Compound	Symmetry	System	Functional	Density of states at the Fermi level [states/(eV atom)]
NiSi	Pnma	randomly placed W atoms on Ni sites, 3.1 per 100 lattice sites, or 6% of the Ni sites	DFT (PBEsol)	0.30